First-principles data

With G0W0@ωB97X-D3(BJ)//ωB97X-D3(BJ), we obtain for gaseous Htfac (name: trifluoroacetylacetone (enol)) (remark: not checked against measurements) a binding energy of occupied level 16, counted from the highest, with levels of like energy grouped of 20.5 eV, a binding energy of occupied level 17, counted from the highest, with levels of like energy grouped of 20.6 eV, a binding energy of occupied level 18, counted from the highest, with levels of like energy grouped of 22.0 eV, a binding energy of occupied level 19, counted from the highest, with levels of like energy grouped of 23.8 eV, a binding energy of occupied level 20, counted from the highest, with levels of like energy grouped of 24.8 eV and a binding energy of occupied level 21, counted from the highest, with levels of like energy grouped of 25.9 eV.
With DFT-r2SCAN, we obtain for an Ge atom occupying an W site in amorphous Ni$_{55}$W$_{45}$ (unweighted average over sites) (remark: not checked against measurements; a learned potential made the glass; only 1 site gave a value) a substitutional formation energy referenced to bulk Ge and bulk W of -0.09 eV.
Calculations on a Ta dopant on a C site in 4H-SiC in No. 186 (4H structure, tantalum relaxes away from the quasi-cubic carbon site, net charge +2, 1 electron unpaired) with DFT-PBEsol (remark: from a small supercell, whose images affect the defect strongly) yield a minimum tantalum–carbon separation within the combined coordination environment of Ta and its starting site of 2.28 angstrom, a radial force constant for the shortest Ta–C contact (counting C atoms neighbouring Ta or its unrelaxed site) of 8.2 eV/Å², a Ta–Si distance for the 2 nearest Si atoms among the neighbors of Ta and of its initial site of 2.34 angstrom, a Ta–Si bond-stretching force constant k (2 closest Si among the neighbours of Ta and of its original site) of 16.1 eV/Å², a d(Ta–Si) for the 3rd closest Si neighboring Ta or its starting site of 2.36 angstrom and a k$_{stretch}$(Ta–Si) for the 3rd closest Si to Ta among those adjacent to it or to its initial site of 12.8 eV/Å².
With CCSD(T)//ωB97X-D3(BJ), we obtain for the gas-phase reaction TiCl$_3$F + HF → TiCl$_2$F$_2$ + HCl (remark: the same calculation in ωB97M-V missed its lab check on activation energies; its basis overbinds saddles with such heavy atoms, so the barrier is probably too low) a H(TS) − H(separated reactants) at 298 K on the singlet (S = 0) surface of 33.7 kJ/mol.